Computed values

crystal, space group, system, theory, net spin moment of the cell [μB], largest spin moment on one atom [μB]
SnSi2O6, C2, "In substituting for Sn, 1 in 4", LDA, 1, 0.139